- BeCu₂GeS₄ (space group I4̄2m, #121): strained cells' levels (r²SCAN, without spin-orbit coupling) DP constant for holes 1.6 eV
- AgCuAsP₃ (space group P2₁/c, #14): strained cells' levels (r²SCAN, without spin-orbit coupling) DP constant for holes 1.7 eV
- Ag₂SiTe₃ (space group Cc, #9), temperature: 600, bands: hse06, carriers: holes, doping: 19: strained cells' levels (r²SCAN, without spin-orbit coupling) DP constant for holes 2.3 eV
- GaSbTe (space group Pnma), temperature: 900, bands: hse06, carriers: holes, doping: 19: strained cells' levels (r²SCAN, without spin-orbit coupling) DP constant for holes 2.3 eV